Computed values

RPBE//r²SCAN+rVV10 predicts that the reaction O-Sn(NMe2)3* + H2 → O-SnH(NMe2)2* + HNMe2 (co-reactant's ligand exchange; following O-H* + Sn(NMe2)4 → O-Sn(NMe2)3* + HNMe2; the grafted Sn is bonded to one O of the surface) on α-cristobalite SiO2(101) surface with 4.9 single silanol groups/nm² (1.63 nm² cell) (remark: not checked against measurements) has an energy change on reactant adsorption (adsorbed minus separated) of 0.08 eV, an overall reaction energy ΔE (isolated reactants → isolated products) of -0.49 eV, an energy of reaction with all products still adsorbed, relative to the isolated reactants of 0.02 eV and a desorption energy of the gas-phase product of -0.50 eV. HSE06-D3(BJ)//r²SCAN+rVV10 with a CCSD(T) cluster correction gives the etch step (*Si)2(*SiCl)SiCl + H(g) → (*Si)(*SiCl)SiHCl + *Si• (H• breaking the Si-Si back bond) on Si(100)-(2×1) slab fully Cl-capped at the dimers, one Cl per dimer atom (1.18 nm² cell) (remark: not checked against measurements) an energy of adsorption before the reaction step (negative if bound) of -0.02 eV and a reaction energy referenced to the separated reactants of -0.81 eV.